Simulation summary

K2SeBr6 (potassium hexabromoselenate) (space group Fm-3m)
functional: PBEsol
mean electron mass: 0.31 m_e

BaSrZr2O6 (space group Amm2)
functional: PBEsol
mean electron mass: 0.53 m_e

W2Se3Te (space group P3m1), at 2 GPa
functional: LDA
mean electron mass: 0.44 m_e

ScTaO4 (space group Cmc21)
functional: PBE
remark: doubtful
mean electron mass: 2.13 m_e

Li2ZrTeO6 (space group R3)
functional: r²SCAN+D3(BJ)-ATM+SOC
mean electron mass: 0.77 m_e

MgTiO3 (space group Pm-3m)
functional: LDA (VWN)
mean electron mass: 0.31 m_e

NaGe3P3 (space group Pmc21)
functional: PBE+D3
mean electron mass: 0.40 m_e

B4 magnesium oxide
functional: PBE+D3(BJ)-ATM
mean electron mass: 0.34 m_e

CsCNSe (space group Pnma)
functional: PBE+D3(BJ)
mean electron mass: 0.85 m_e

In4Ga2P3As3 (space group Cm), under uniaxial strain of -2% in the [001] direction
functional: PBEsol
remark: doubtful: the gap is so narrow that the bands may be inverted
mean electron mass: 0.02 m_e

ordered Ge0.5Si0.5C (space group P-6m2), under uniaxial strain of -0.5% in the [0001] direction
functional: PBE+D3(BJ)
mean electron mass: 0.39 m_e

Pb3SnTi2O9 (space group Cmmm)
functional: LAK
remark: doubtful
mean electron mass: 3.68 m_e

Sr2HfSnO6 (space group I4/m)
functional: PBE
mean electron mass: 0.38 m_e

HfSi3C4 (space group P3m1), at p = 15 GPa
functional: r²SCAN
remark: doubtful
mean electron mass: 0.79 m_e

ordered SnS1.25Se0.75 (space group Cm)
functional: SCAN
mean electron mass: 0.37 m_e

ordered MoS0.5Se1.5 (space group P3m1), (0001) plane strained biaxially by +2%, remaining dimensions unchanged
functional: rSCAN
mean electron mass: 0.64 m_e

LiAuClI (space group Pmm2)
functional: LDA
mean electron mass: 0.24 m_e

CsRbZrF6 (space group P-3m1), under uniaxial strain of -1.5% in the [1-100] direction
functional: PBE
remark: doubtful: the result may have an error that comes from the set-up or the analysis
mean electron mass: 4.70 m_e

SbTaF8 (space group P2/m)
functional: LDA
mean electron mass: 1.08 m_e

YScAlN3 (space group P3m1)
functional: LDA (VWN)
remark: doubtful: the gap is so narrow that the bands may be inverted
mean electron mass: 0.28 m_e

InGa3N4 (space group Amm2), -1.5% biaxial strain in the (010) plane, other dimensions held
functional: GLLB-SC
mean electron mass: 0.13 m_e

Ba2AlTaO6 (space group P4/mmm), on the lattice of Sr2AlTaO6
functional: PBEsol
remark: doubtful
mean electron mass: 0.40 m_e

ordered PbZr0.5Ti0.5O3 (space group P4/mmm)
functional: PBE
remark: doubtful
mean electron mass: 0.26 m_e

ordered Hf0.5Zr0.5O2 (space group Pc), at p = 10 GPa
functional: PBEsol
remark: doubtful
mean electron mass: 1.72 m_e